First-principles data

| crystal | system | method | remark | result |
|---|---|---|---|---|
| aqueous cleavage of the Si-O bond of SiF2-O in the ring SiF2O(SiH2O)4 (a cluster model of SiO2) by H3PO4 | 3 added explicit waters, c(etchant) = 1 mol/L, along the associative path | ωB97M-V/SMD//B3LYP-D4 | this method missed its lab check | Gibbs energy barrier at 25 °C (largest rise from the reactants or any minimum reached first) 49.5 kJ/mol; log10 of the Eyring rate per bond in s⁻¹ (25 °C, 1 mol/L of etchant) 4.1; log10 of the second-order Eyring rate constant per bond in L mol⁻¹ s⁻¹ (25 °C, dilute limit) 4.1 |
| cleavage of the Si–N bond of the silicon nitride cluster model Si(NHSiH3)3-NH2 by H2SO4 in aqueous solution | associative mechanism, not the lowest pathway located, 3 additional explicit waters, preformed etchant complex at 1 mol/L | PBE0-D3(BJ)/SMD//B3LYP-D4 | this method missed its lab check; rough, as a constrained structure stands in for a saddle; ωB97M-V's Si-N barriers are far below those from measured etch rates | Gibbs energy barrier at 25 °C (largest rise from the reactants or any minimum reached first) 56.5 kJ/mol |
| Si–O bond-breaking step in the wet etching of SiO2 (modeled by the Si(OSiH3)3-OH cluster) by aqueous HO2⁻ with retention of the etchant's O–O bond | 3 added explicit waters, c(etchant) = 1 mol/L, along the associative path | LC-ωPBE-D3(BJ)/SMD//B3LYP-D4 | this method missed its lab check | Gibbs energy barrier at 25 °C (largest rise from the reactants or any minimum reached first) 77.0 kJ/mol; log10 of the Eyring rate per bond in s⁻¹ (25 °C, 1 mol/L of etchant) -0.7 |
| aqueous-phase H2O2 oxidation of the SiH2(OH)-SiF3 cluster model of Si at its Si-Si bond | with 3 extra water molecules treated explicitly, 1 mol L⁻¹ etchant, oxidation via a multistep mechanism | ωB97M-V/SMD//B3LYP-D4 | this method missed its lab check | Gibbs energy barrier at 25 °C (largest rise from the reactants or any minimum reached first) 50.5 kJ/mol; log10 of the Eyring rate per bond in s⁻¹ (25 °C, 1 mol/L of etchant) 3.9; log10 of the second-order Eyring rate constant per bond in L mol⁻¹ s⁻¹ (25 °C, dilute limit) 3.9 |
| aqueous cleavage of the Si-Si bond of Si(OSiH3)(SiH3)(OH)-SiH3 (a cluster model of silicon with oxygen) by OH⁻ | 3 added explicit waters, c(etchant) = 1 mol/L, along the associative path | ωB97M-V/SMD//B3LYP-D4 | this method missed its lab check | Gibbs energy barrier at 25 °C (largest rise from the reactants or any minimum reached first) 50.5 kJ/mol; log10 of the Eyring rate per bond in s⁻¹ (25 °C, 1 mol/L of etchant) 4.0; log10 of the second-order Eyring rate constant per bond in L mol⁻¹ s⁻¹ (25 °C, dilute limit) 7.2 |
| Si–H bond cleavage in the silicon cluster model Si(SiH3)F2-H by OH⁻ in aqueous solution | extra explicit waters: 3, etchant: 1 M, mechanism: associative, path: alternative to the lowest found | DLPNO-CCSD(T)/CBS//B3LYP-D4 plus ωB97M-V/SMD solvation | this method missed its lab check; rough, as a constrained structure stands in for a saddle | Gibbs energy barrier at 25 °C (largest rise from the reactants or any minimum reached first) 80.2 kJ/mol |
| H2NCH2CH2NH2-assisted aqueous reaction SiF3-N(SiH3)2 + H2O (Si–N cleavage, silicon nitride cluster model) | extra explicit waters: 3, etchant: 1 M, mechanism: associative, path: alternative to the lowest found | r²SCAN-D4/SMD//B3LYP-D4 | this method missed its lab check; ωB97M-V's Si-N barriers are far below those from measured etch rates | Gibbs energy barrier at 25 °C (largest rise from the reactants or any minimum reached first) 39.7 kJ/mol |
| reaction of SiCl2(OH)-Cl with F⁻ in water that breaks the Si–Cl bond | extra explicit waters: 3, etchant: 1 M, mechanism: associative, path: alternative to the lowest found | r²SCAN-D4/SMD//B3LYP-D4 | this method missed its lab check | Gibbs energy barrier at 25 °C (largest rise from the reactants or any minimum reached first) 44.2 kJ/mol |
| Si-H bond oxidation by aqueous peracetic acid (Si cluster model Si(SiH3)(OH)2-H) | concerted oxidation pathway, an alternative to the lowest one located, 3 additional explicit waters, etchant concentration 1 mol/L | ωB97M-V/SMD//B3LYP-D4 | this method missed its lab check; probably too high, as this functional overestimates saddles with a long O-O bond | Gibbs energy barrier at 25 °C (largest rise from the reactants or any minimum reached first) 124.3 kJ/mol |
| cleavage of the Si-N bond in Si(NH2)3-NH2 (Si3N4 cluster model) by aqueous HF in the presence of H3PO4 | with 3 extra water molecules treated explicitly, 1 mol L⁻¹ preassembled etchant, via an associative pathway | ωB97M-V/SMD//B3LYP-D4 | this method missed its lab check; ωB97M-V's Si-N barriers are far below those from measured etch rates | Gibbs energy barrier at 25 °C (largest rise from the reactants or any minimum reached first, even off the path) 108.0 kJ/mol; log10 of the Eyring rate per bond in s⁻¹ (25 °C, 1 mol/L of preassociated etchant) -6.1 |
| H3PO4-mediated Ge–O bond cleavage of GeH3-OH in water | extra explicit waters: 3, etchant: 1 M, mechanism: associative, path: alternative to the lowest found | r²SCAN-D4/SMD//B3LYP-D4 | this method missed its lab check; rough, as a constrained structure stands in for a saddle; a structure keeps a stray imaginary mode | Gibbs energy barrier at 25 °C (largest rise from the reactants or any minimum reached first) 44.3 kJ/mol |
| aqueous-phase Al–O bond scission by HF + H3O⁺ in the Al2O3 model cluster AlF2(H2O)-OAl(OH)2(H2O) | 3 more waters included explicitly, 1 mol dm⁻³ etchant with its components already associated, metal first takes up the new ligand | ωB97M-V/C-PCM//B3LYP-D4 | this method missed its lab check; the metal has fewer neighbors than in many solids, so may react far more easily than its film; the metal may hold too few waters; ωB97M-V's barriers on metals are below measured ones; forms with a further bridge, which can be much lower, were left out | Gibbs energy barrier at 25 °C (largest rise from the reactants or any minimum reached first) 48.1 kJ/mol; log10 of the Eyring rate per bond in s⁻¹ (25 °C, 1 mol/L of preassociated etchant) 4.4 |